Calculated properties

Sc2Ir2B in P2/m was studied in DFT (r2SCAN), where its magnetic moment equals 0.00 Bohr magnetons per atom.

Ba2Sb in I4/mmm was studied in r2SCAN+rVV10, where its cell volume per atom equals 42.6 A^3/atom.

Mg3TiSe5 in P2_1/m was studied in r2SCAN+rVV10, where its density equals 4.45 g/cm3, its ΔE vs. competing phases equals 32 meV atom⁻¹ and its cohesive energy of the solid equals 4.04 eV atom⁻¹.

BaY3InSi2 in Pmc2_1 was studied in DFT (r2SCAN) (remark: the magnetic order is undecided), where its maximum atomic magnetic moment μ_max equals 0.13 μ_B, its saturation magnetization equals 0.03 T and its absolute value of the spin polarization at E_F equals 31 %.